Simulation summary

- C6CrSi4W (P3m1), +0.8% isotropic strain within the (0001) plane: r2SCAN average DOS within approximately ±0.4 eV of the Fermi level 0.189 states/eV per atom, spin polarization near the Fermi level 16.32 %, maximum spin magnetic moment on a single atom 2.258 μB, ΔE vs. the undeformed cell 2.240 meV/atom, avg. in-plane stress (+ = tension) 4.121 GPa
- TiVNb16 (C2/m): PBEsol average DOS within approximately ±0.4 eV of the Fermi level 1.444 states/eV per atom
- As4Cd2GeSn (Fmm2): TM average DOS within approximately ±0.4 eV of the Fermi level 0.157 states/eV per atom
- NbS5Se3Sn3 (Cm), external pressure of 1 GPa: r2SCAN average DOS within approximately ±0.4 eV of the Fermi level 0.299 states/eV per atom
- Bi2P2Ti3Zr (P-6m2), 23% unlike-species pairs, P3m1 ordering: PBEsol (remark: doubtful: a label or description may not fit the structure that was computed) average DOS within approximately ±0.4 eV of the Fermi level 0.520 states/eV per atom, total energy with respect to the P3m1 configuration with 27% unlike-atom pairs 1.856 meV/atom
- Ti3Ru2Cu (P4/mmm): r2SCAN average DOS within approximately ±0.4 eV of the Fermi level 0.639 states/eV per atom
- MnRh2In4 (P4/mmm): PBEsol average DOS within approximately ±0.4 eV of the Fermi level 0.524 states/eV per atom, GH 42.81 GPa, polycrystalline Young's modulus (Hill) 114.9 GPa, C11 199.9 GPa, C12 50.93 GPa, C13 107.7 GPa
- CoPtRu5Ta5 (Imm2), +6.75% [010]/[001] shear strain: r2SCAN+SOC average DOS within approximately ±0.4 eV of the Fermi level 0.680 states/eV per atom
- elemental phosphorus (Pa-3), external pressure of 3 GPa: MS1 (remark: doubtful) average DOS within approximately ±0.4 eV of the Fermi level 0.318 states/eV per atom
- La4PtS2Se (Imma), 46% unlike-species pairs, Imma ordering: r2SCAN average DOS within approximately ±0.4 eV of the Fermi level 0.657 states/eV per atom, energy per atom referenced to the P2/m atomic arrangement 0.677 meV/atom
- C3LuNY7 (R3m), external pressure of 3 GPa: BEEF-vdW average DOS within approximately ±0.4 eV of the Fermi level 0.761 states/eV per atom
- Nb3W4Mo (I4/mmm), I4/mmm order with 42% unlike pairs: PBEsol average DOS within approximately ±0.4 eV of the Fermi level 0.514 states/eV per atom, energy per atom referenced to the P4/mmm atomic arrangement -1.777 meV/atom